First-principles data

Crystal, Symmetry, Case, Theory, Result, lab value
monoclinic Li6Ti2O7, No. 15, (201) surface, r2SCAN meta-GGA, γ_surf 0.8 J/m^2, -
tetragonal TaMoN, No. 129, -, "r²SCAN+DMFT at 600 K, paramagnetic", DMFT mass renormalization 1.04; calculated paramagnetic-phase band gap from dynamical mean-field theory 0.0 eV, -
stannite Cu2CdSnSe4, I-42m, -, r2SCAN meta-GGA, formation energy -0.5 eV atom⁻¹, -
lammerite-β (Cu3(AsO4)2), No. 14, -, r²SCAN+U, formation energy -1.2 eV atom⁻¹, -
triclinic CuNbO3F, No. 2, -, r2SCAN meta-GGA, density ρ 4.95 g/cm^3; formation energy with respect to competing phases 27 meV per atom; atomization energy per atom 5.58 eV atom⁻¹, -
CuPt-ordered Ga0.5Al0.5As, -, -, r²SCAN+rVV10, formation energy -0.5 eV atom⁻¹, -
orthorhombic Hf2ZrN4, No. 62, -, HSE06 hybrid DFT, atomic volume 12 Å³/atom, -
tetragonal Al2SiSe, No. 122, -, HSE06 hybrid DFT, calculated E_gap 1.8 eV, -
orthorhombic AgMgGaSe3, No. 20, -, r²SCAN+rVV10, density ρ 4.87 g/cm^3; formation energy with respect to competing phases 16 meV per atom; atomization energy per atom 3.51 eV atom⁻¹, -
cubic Mg6TiO8, No. 225, -, r²SCAN+rVV10, atomic volume 10 Å³/atom, -
orthorhombic LiLa4NiO8, No. 65, -, HSE06 hybrid DFT, net magnetic moment μ 0.0 μ_B/atom, -
triclinic Fe23O25, No. 2, -, r²SCAN+U, density ρ 5.63 g/cm^3; formation energy with respect to competing phases 46 meV per atom, "Fe0.92O (alloy, wustite, NaCl type, Fm-3m): density 5.624 g/cm³"